With RPA@r2SCAN, we obtain for hexagonal tungsten carbide (P-6m2) a structural energy difference relative to the P4/nmm form of -448.9 meV per atom.
With EAM (force field), we obtain for TaPd (R-3m) a structural energy difference relative to the P4/nmm form of 104.2 meV per atom.
With SCAN, we obtain for monoclinic NiCo (C2/m) (remark: doubtful: it includes the strain energy of another functional's geometry) a structural energy difference relative to the P4/nmm form of 9.46 meV per atom.
Calculations on cubic lead(II) oxide (F-43m) with r2SCAN+rVV10 yield a structural energy difference relative to the P4/nmm form of 307.9 meV per atom.
With TPSS, we obtain for tetragonal In<sub>2</sub>AsSb (P4/nmm) (input structure: Pmmn, No. 59) (remark: doubtful: it includes the strain energy of another functional's geometry) a structural energy difference relative to the P4/nmm form of -0.06 meV per atom.
With RPA@r2SCAN, we obtain for HfZrAg (I4mm) a structural energy difference relative to the P4/nmm form of -9.28 meV per atom.
With DFT (LDA), we obtain for hexagonal ruthenium monosilicide (P6<sub>3</sub>/mmc) (remark: doubtful: it includes the strain energy of another functional's geometry) a structural energy difference relative to the P4/nmm form of 86.10 meV per atom.